Calculated properties

- near-interface Ga dangling bond backed by three N, Al2SiO5 on GaN(0001), 0.9 Å into the GaN from interface 1, the Ga face, (0001), of GaN against Al2SiO5, total charge 0, reaction: among the atoms of Ga• + H2, a step that breaks H-H and forms Ga-H: r2SCAN+rVV10 (remark: one path at one site in one model; a more direct path may be much lower; not checked against measurements) E_TS relative to neutral DB + H2(g) 1.53 eV
- O_2Ge≡Si• center near the SiO2/Ge(001) interface, 1.1 Å into the amorphous SiO2 from interface 2, total charge 0, reaction: Si• + H2 → Si-H + H: r2SCAN+rVV10 (remark: one path at one site in one model; the bonds that change differ from those named; the released atom ends up bonded, not free; an end point may not be fully relaxed; the same calculation in HSE06 missed its lab check) E_TS relative to neutral DB + H2(g) 0.93 eV, ΔE_FS vs. DB⁰ + H2(g) -0.47 eV